monoclinic Ag7AuGa2Sb (Cm) / r2SCAN / energy of formation: 0.0 eV/atom
monoclinic HfGe2SiO8 (C2/m), Sn atom occupying a Ge lattice site, substitution level 1/4 / r2SCAN / substitution energy: 0.1 eV
SrS3 (P-421m) / HSE06 / volume: 22 Å³/atom
Mg3Y3PtSi2 (P-62m), neutral Y-on-Mg antisite, 27-atom cell / HSE06 / density of states within about 0.4 eV of the Fermi level: 0.251 states/eV per atom
tetragonal SrPd4Bi2 (I4/mcm), neutral H in an interstitial position, 28-atom supercell, referenced to the pure elements / PBEsol / defect formation energy: 0.3 eV
SrPb2SnO (P4/mmm) / optPBE-vdW (remark: doubtful: the cell and its end members may not have kept one structure) / energy of mixing from Sr3SnO and Pb3SnO in the Pm-3m structure: -80.82 meV/atom
BaCa2Ti3F18 (Immm) / PET-MAD-S 1.6 (machine-learned potential) (remark: doubtful: the cell and its end members may not have kept one structure) / energy of mixing from BaTiF6 and CaTiF6 in the Fm-3m structure: 19.66 meV/atom
La2Pd3CuAl4 (P-4m2), neutral Cu-on-Pd antisite (5-fold site), 30-atom cell, from the pure elements / rev-vdW-DF2 (remark: doubtful: it includes the strain energy of another functional's geometry) / defect formation energy: 1.2 eV